First-principles data

formula; symmetry; system; functional; remark; top optical phonon [cm⁻¹]
MgAcSnBr; R-3m; -; r2SCAN+D3(BJ); without LO-TO splitting; 248
NaInS; Cmcm; -; r²SCAN; without LO-TO splitting; 279
HfAuZn2; F-43m; -; SevenNet-l3i5 (machine-learned potential); without LO-TO splitting; 135
NaLiMgS2; I-4m2; -; PET-OMAD-S (machine-learned potential); without LO-TO splitting; 432
InGaB2N4; Amm2; +1.2% uniaxial strain along [010]; GGA-PBEsol; without LO-TO splitting; 921
VTaCSe2; P3m1; +0.75% biaxial strain in the (11-20) plane; r2SCAN+D3(BJ); without LO-TO splitting; 587
Ti4AuIn3; P4/mmm; -; GGA-PBEsol; without LO-TO splitting; 240
KNaTeBr4Cl2; C2; -; PET-OMAD-S+D3(BJ) (machine-learned potential); "doubtful: it relaxed to a cell whose proportions differ from the given one's by over 8%; without LO-TO splitting"; 254